{"compound": "Li2CaCl2Br2", "space_group": "Cmmm", "method": "PBEsol", "lowest optical phonon frequency at Γ (imaginary shown as negative) [cm⁻¹]": -65.77, "average ε_∞": 3.203, "long-wavelength refractive index n_∞ averaged over polarisation directions": 1.790}
{"compound": "Ge2BiSbSe5", "space_group": "Cm", "method": "PET-MAD-S 1.6 (machine-learned potential)", "lowest optical phonon frequency at Γ (imaginary shown as negative) [cm⁻¹]": -86.27}
{"compound": "InGaBP3", "space_group": "P63mc", "system": "-3% biaxial strain in the (0001) plane, other dimensions held", "method": "r²SCAN", "lowest optical phonon frequency at Γ (imaginary shown as negative) [cm⁻¹]": 39.50}
{"compound": "Y6In2GaP3 (yttrium indium gallium phosphide)", "space_group": "#12", "system": "+1% equibiaxial strain in (010), other strain components zero", "method": "PET-OMat-S (machine-learned potential)", "lowest optical phonon frequency at Γ (imaginary shown as negative) [cm⁻¹]": 46.03}